Compound	System	Functional	Remark	Enthalpy of mixing from the two-dimensional end members FeS and FeSe of the same structure type [meV atom⁻¹]
Fe4SeS3	sheet	PET-OMat-S (machine-learned potential)	doubtful: the cell and its end members may not have kept one structure	-2.227
ordered FeSe0.5S0.5	sheet	DFT (PBEsol)	doubtful: the cell and its end members may not have kept one structure	-4.712